Q: What does r2SCAN+rVV10 give for antipolar orthorhombic (Pbca) ZrO2 (stress-free)?
A: The Zr effective coordination number is 6.8, the average bond length of Zr is 2.150 angstrom, the O effective coordination number is 3.5 and the average bond length of O is 2.148 angstrom.